First-principles data

1. Hf3Ti2Zn3 (Immm): DFT-r2SCAN bulk modulus 120 GPa
2. ThCu2 (P6/mmm): DFT-r2SCAN bulk modulus 102 GPa
3. CaLaNi (Cmcm): DFT-r2SCAN bulk modulus 31 GPa
4. C18H8B2N4O4 (P-1): r2SCAN+rVV10 bulk modulus 13 GPa
5. Ti5NiGa4 (P4/mmm): DFT-r2SCAN bulk modulus 131 GPa
6. SrCuF6 (P-1): DFT-r2SCAN bulk modulus 53 GPa
7. Ag5Au3S4 (P1): DFT-r2SCAN bulk modulus 50 GPa
8. Sc3Ir2Pd (P4/mmm): DFT-r2SCAN bulk modulus 155 GPa
9. ScNi4In8 (I4/mmm): DFT-r2SCAN bulk modulus 99 GPa
10. LaNi2In2 (C2/m): DFT-r2SCAN bulk modulus 84 GPa
11. La4PNTe2 (P2/m): r2SCAN+rVV10 bulk modulus 75 GPa
12. Zr4SnC2As (P-6m2): DFT-r2SCAN bulk modulus 150 GPa